DFT results

compound, space group, system, functional, remark, ε(0), measured
GeCO2Cl, C2/m, -, PBEsol, -, 6.9, -
MgZnGeS4, I-4, -, r2SCAN, -, 7.9, -
La2SrBaSe6, "Cm, #8", -, r2SCAN, -, 11.4, -
KRb2TeH, "P4/mmm, #123", +1% uniaxial strain along [100], r2SCAN, -, 11.9, -
ordered Mg0.5Hg0.5S, "Pmn21, #31", -, PBEsol, -, 22.8, -
SnSrF6, "P312, #149", +3.6% shear strain between [11-20] and [1-100], PBEsol, -, 6.0, -
ScMgRbCl6, "P312, #149", -, PBEsol, -, 6.3, -
RbKH2Cl4, I422, -, PBEsol, -, 8.0, -
TaCsF6, "Fm-3m, #225", -, PBEsol, -, 3.6, -
Ga2STe2, "Imm2, #44", at 6 GPa, r2SCAN, -, 12.1, -
GaSnAgF6, "P3, #143", -1.5% biaxial strain in the (0001) plane, PBEsol, -, 18.0, -
21R-SiC, -, -, r2SCAN, -, 9.9, SiC (phase not stated): static permittivity = 10 (labelled high frequency)
Zn4Mg4Se3S5, "P1, #1", -, PBEsol, -, 8.2, -
Zn4RhSc, "F-43m, #216", +1.2% uniaxial strain along [001], PBEsol, doubtful, 59.0, -
PtSr2O4, "Cmmm, #65", -, r²SCAN+D3(BJ), -, 10.2, -
Rb5HBr3F, "Cm, #8", -, PBEsol, -, 7.2, -
ordered Si0.5Ge0.5O2, "P1, #1", "+1% biaxial strain in the (100) plane, other dimensions held", PBEsol, -, 5.4, -
Bi2Ge2O7, "C2/m, #12", at 12 GPa, PBEsol, -, 27.2, -
ordered Sr0.25Ca0.75O2, "P2, #3", -, PBEsol, -, 9.2, -
BaYAgSTe2, Cmcm, -, r2SCAN, -, 17.3, -
chalcopyrite-type ZnGeP2, -, +2.25% shear strain between [100] and [001], PBEsol, doubtful, 13.9, "unstrained ZnGeP2 (chalcopyrite, I-42d): static permittivity = 11.48"
CdCN2, "R-3m, #166", +2.4% shear strain between [11-20] and [1-100], LDA, -, 11.5, -
pyrite-type PtN2, -, "+1.5% uniaxial strain along [001], other dimensions held", PBEsol, -, 20.6, -
Tl2RbKO2, "Cm, #8", -1.6% biaxial strain in the (010) plane, PBEsol, -, 10.3, -
SnSrK2Te4, "I-42m, #121", -, r2SCAN, doubtful, 10.4, -
Ga2Zn2O5, "R3m, #160", -, PBEsol, doubtful, 13.0, -
Mg3Sb2O8, "R-3m, #166", -, PBEsol, -, 11.2, -
RbIO3, "Pmn21, #31", -, r2SCAN, -, 7.7, -
HfMg2O4, "C2/m, #12", "-2.25% biaxial strain in the (100) plane, other dimensions held", r2SCAN, -, 11.0, -
V2CdO6, "C2/m, #12", -, PBEsol, -, 11.9, -
Ba2H3I, P-3m1, -, PBEsol, -, 10.8, -
CaBiS2Br, C2/m, -, r2SCAN, -, 19.8, -